Simulation summary

Compound	Symmetry	System	Functional	Remark	Result
Cu2MnGeS4	I-42m	mercury substituting for copper, 1-in-8 replacement	AM05	doubtful: it includes the strain energy of another functional's geometry	substitution energy 0.60 eV
(100) MgZnGa surface	C2/m	11.3 Å slab	HSE	-	work function 3.77 eV